r²SCAN-D4/SMD//B3LYP-D4 with no outer waters run on reaction of [As(OH)3] with H4SiO4 in water to give [As(H3SiO4)(OH)2] and H2O, ligand, in any protonation state: silicate (remark: not checked against measurements, and ωB97M-V/SMD's mean absolute error on binding constants is 8.1 log units) finished: common logarithm of the reaction equilibrium constant at 25 °C = -1.4
DLPNO-CCSD(T)/CBS//B3LYP-D4 plus ωB97M-V/SMD solvation with no outer waters run on aqueous equilibrium [TeOF5]⁻ + HF ⇌ [TeF6(OH)]⁻ (remark: not checked against measurements, and ωB97M-V/SMD's mean absolute error on binding constants is 8.1 log units) finished: common logarithm of the reaction equilibrium constant at 25 °C = -13.8
ωB97M-V/SMD//B3LYP-D4 with 12 explicit outer waters plus a DLPNO-CCSD(T) correction found without them run on the aqueous equilibrium [Ge(OH)6]²⁻ + C3H4O4 ⇌ [Ge(C3H2O4)(OH)4]²⁻ + 2 H2O, ligand, in any protonation state: malonate (remark: not checked against measurements, and ωB97M-V/SMD's mean absolute error on binding constants is 1.8 log units; a species often fell apart among outer waters) finished: common logarithm of the reaction equilibrium constant at 25 °C = 15.2
LC-ωPBE-D3(BJ)/SMD//B3LYP-D4 with no outer waters run on ligand exchange between [Ge(OH)5]⁻ and HF yielding [GeF(OH)4]⁻ and H2O in aqueous solution (remark: not checked against measurements, and ωB97M-V/SMD's mean absolute error on binding constants is 8.1 log units) finished: common logarithm of the reaction equilibrium constant at 25 °C = 10.5
r²SCAN-D4/SMD//B3LYP-D4 with no outer waters run on conversion of [MoO2(OH)2(H2O)] to [MoO2(H3SiO4)(OH)(H2O)2] by uptake of one H4SiO4 molecule in water, ligand, in any protonation state: silicate (remark: not checked against measurements, and ωB97M-V/SMD's mean absolute error on binding constants is 8.1 log units) finished: common logarithm of the reaction equilibrium constant at 25 °C = -0.3
PBE0-D3(BJ)/SMD//B3LYP-D4 with 12 explicit outer waters run on reaction of [B(OH)3] with H4SiO4 in water to give [B(H3SiO4)(OH)2] and H2O, ligand, in any protonation state: silicate (remark: not checked against measurements, and ωB97M-V/SMD's mean absolute error on binding constants is 1.8 log units) finished: common logarithm of the reaction equilibrium constant at 25 °C = 0.0
r²SCAN-D4/SMD//B3LYP-D4 with 12 explicit outer waters run on reaction of [NbOF2(OH)(H2O)2] with HF in water to give [NbOF3(H2O)2] and H2O (remark: not checked against measurements, and ωB97M-V/SMD's mean absolute error on binding constants is 1.8 log units) finished: common logarithm of the reaction equilibrium constant at 25 °C = 2.0
ωB97M-V/SMD//B3LYP-D4 with 12 explicit outer waters plus a DLPNO-CCSD(T) correction found without them run on reaction [Ge(OH)6]²⁻ + HF ⇌ [GeF(OH)5]²⁻ + H2O in aqueous solution (remark: not checked against measurements, and ωB97M-V/SMD's mean absolute error on binding constants is 1.8 log units) finished: common logarithm of the reaction equilibrium constant at 25 °C = 5.7